Computed values

formula, space group, functional, formation enthalpy [eV/atom]
orthorhombic ZnPt3Ca3, Cmcm, r2SCAN, -0.95
tetragonal RuLaGeF, P4/nmm, r2SCAN, -1.97
CuZn13, C2/m, r2SCAN, 0.00
tetragonal Au5La4Ba, P4/mmm, r2SCAN, -0.82
monoclinic Ti2MnSe2S2, C2/m, r2SCAN, -1.37
FeCo4Zn, Cmmm, r2SCAN, -0.05
AgMnF5, C2/c, r²SCAN+U, -2.18
Ag6InGa, P4/mmm, r2SCAN, -0.01
cubic Pu3AgK4O12, Im-3m, r2SCAN, -2.34
triclinic TiRhF6, P-1, r²SCAN+U, -2.78
Ba3In8Sn3, Immm, r2SCAN, -0.46
hexagonal SnGaSc4C2, P-6m2, r2SCAN, -0.71